{"formula": "ordered NaIn0.5Ga1.5O3", "case": "sheet", "xc": "PW91", "remark": "doubtful: it includes the strain energy of another functional's geometry", "mixing energy relative to isostructural InGaO2 and NaGaO2 sheets [meV/atom]": -101.3}